Computed values

With DFT-PBEsol, we obtain for intermetallic BaMgPd2Zn2 in P-3m1 an average volume per atom of 20.8 Å³/atom.
Calculations on yttrium oxyorthogermanate in Cmc2_1 (ε_biax = +2% in the (001) plane, all other strains zero) with DFT (r2SCAN) (remark: without LO-TO splitting) yield a highest optical phonon frequency at Γ of 812 cm^-1.
Calculations on titanium niobium carbide (TiNbC2) in Pmm2 with hybrid DFT (HSE06) yield an E_f of -0.19 eV atom⁻¹.
Calculations on mercury selenide in P4_2/mnm with WC (remark: doubtful: it includes the strain energy of another functional's geometry) yield an E_f of -0.18 eV atom⁻¹. Experiment gives HgSe (α, F-43m) a formation enthalpy of -60 kJ/mol (298.15 K, third-law evaluation, gas flow vapour pressure).
Calculations on AgCoSe2 in I-42d with hybrid DFT (HSE06) yield a magnetization M of 0.25 μ_B/atom.
With PET-MAD-S 1.6 (machine-learned potential), we obtain for Fr2NbOF5 in I4mm (-1.5% uniaxial strain along [100]) an average volume per atom of 23.7 Å³/atom.
Calculations on HgMn5S2Te4 in P3m1 with DFT (r2SCAN) (remark: not the ground state) yield a magnetization M of 2.08 μ_B/atom.
Calculations on cesium sodium aluminum chloride (Cs2NaAlCl6) in Fm-3m with DFT-PBEsol (remark: without LO-TO splitting) yield a highest optical phonon frequency at Γ of 337 cm^-1.
With DFT-PBEsol, we obtain for ordered In0.25Al0.75P in Amm2 (remark: without LO-TO splitting) a highest optical phonon frequency at Γ of 431 cm^-1.
Calculations on ScAgTe2 in R3m with hybrid DFT (HSE06) yield an a of 4.253 angstrom, a c-axis lattice parameter of 22.46 angstrom, a mass per unit volume of 5.776 g cm⁻³ and an average nearest-neighbor distance of 2.806 angstrom.
Calculations on Ga2SSeTe2Zn in P1 with hybrid DFT (HSE06) yield a calculated band gap of 2.16 eV.
With WC, we obtain for Al6AsP5 in P-4m2 an E_f of -0.58 eV atom⁻¹.